Simulation summary

Formula	Symmetry	Case	Theory	Remark	Formation energy [eV]
Sc2TaNbO8	#5	Va_Sc⁰ (site 1 of 2), 24-atom cell, from the pure elements	r2SCAN+D3(BJ)-ATM	-	15.1
Li2TaO3	#12	Va_O⁰ (site 1 of 2), 36-atom cell, from the pure elements	WC	doubtful: it includes the strain energy of another functional's geometry	6.5
SrAg6F8	#148	Va_F⁰ (7-fold site), 30-atom cell, from the pure elements	r2SCAN	doubtful: it includes the strain energy of another functional's geometry	2.7
Rb5AuO2Po	#123	Va_Po⁰, 36-atom cell, from the pure elements	PET-MAD-S 1.6 (machine-learned potential)	-	3.9
rhombohedral Po	-	Va_Po⁰, 32-atom cell, from the pure elements	TM	doubtful: it includes the strain energy of another functional's geometry	0.5
Mg4CdZnO6	#12	Cd_Zn⁰, 48-atom cell, from the pure elements	r2SCAN	-	0.8
Ag4Al3	#71	N_i⁰, 35-atom cell, Ag-rich	HSE06	doubtful: it includes the strain energy of another functional's geometry	0.5
La3PdGe3	Imm2	neutral Ge vacancy (next to 2 Ge), 35-atom cell, from the pure elements	PBEsol	-	2.0